Calculated properties

## Br1 N1 Th1 (P4/nmm)
r2SCAN+rVV10 results
net magnetic moment: 0.00 μB per atom

## Ag2 S4 Si1 Sr1 (I-42m)
DFT (PBE) results
net magnetic moment: 0.00 μB per atom

## ScZr8In (P21/m)
DFT (r2SCAN) results
net magnetic moment: 0.00 μB per atom

## As1 Fe1 Rb1 (P4/nmm)
DFT (r2SCAN) results
net magnetic moment: 0.00 μB per atom

## La2 O6 W1 (C2/c)
DFT (PBE) results
net magnetic moment: 0.00 μB per atom

## LiGd2RuO6 (P21/c)
DFT (r2SCAN) results
net magnetic moment: 0.00 μB per atom

## Au1 Bi1 Y2 (I4/mmm)
DFT (r2SCAN) results
net magnetic moment: 0.31 μB per atom

## Cr1 Li2 Mo1 S4 (P2/m)
DFT (r2SCAN) results
net magnetic moment: 0.75 μB per atom